DFT results

Task: estimate the DD-PBE0 on HSE06 geometries result for a vacancy of N next to a vacancy of Si in beta-Si3N4 (P63/m) (charge +1, spin 1, on the N site with 3 Si at a mean 1.73 Å, about C1 symmetry).
Answer: total spin population on the N atoms 1.96 electrons and total spin population on the Si atoms 0.04 electrons